- w-aluminium nitride, substitutional Si impurity at the Al site complexed with a substitutional B impurity at the Al site, charge 0, spin 1/2, about C1 symmetry, nucleus: Al with 4 N at 1.88 to 1.95 Å, 3.21 Å from the atom with the most spin: DD-PBE0 on HSE06 geometries (remark: the isotropic part lacks core polarization) a_iso(²⁷Al) 88.5 MHz, axial part b of the aluminum-27 hyperfine interaction (A∥ = A_iso + 2b) 3.15 MHz
- corundum (aluminum(III) oxide), substitutional Y impurity at the Al site complexed with a substitutional Ga impurity at the Al site, charge +1, spin 1/2, about C1 symmetry, nucleus: Al with 6 O at 1.84 to 1.98 Å, 1.87 Å from the atom with the most spin: PBEsol on HSE06 geometries (remark: the isotropic part lacks core polarization) a_iso(²⁷Al) -13.8 MHz, axial part b of the aluminum-27 hyperfine interaction (A∥ = A_iso + 2b) 0.53 MHz